zinc blende GaN doped with 8.33% Y on the cation sites, stress-free, one quasi-random Ga44Y4N48 cell by r2SCAN+rVV10 (remark: not checked against measurements) => total energy difference with respect to the wurtzite phase 26.0 meV per formula unit
zinc blende GaN with Zn on 8.33% of the cation sites and O on 8.33% of the anion sites, stress-free, one quasi-random Ga44Zn4N44O4 cell by DFT (PBEsol) (remark: not checked against measurements) => total energy difference with respect to the wurtzite phase 6.1 meV per formula unit
Lu-doped rocksalt Al0.83Sc0.17N with 16.7% of the cation sites substituted, stress-free, one quasi-random Al32Sc8Lu8N48 cell by r2SCAN+rVV10 (remark: this method missed its lab check) => total energy difference with respect to the wurtzite phase 167.5 meV per formula unit
B-substituted GaN in the layered hexagonal phase, kept flat, with B at 16.7% cation-site occupancy, stress-free, one quasi-random Ga40B8N48 cell by DFT-LDA (remark: not checked against measurements) => total energy difference with respect to the wurtzite phase 415.5 meV per formula unit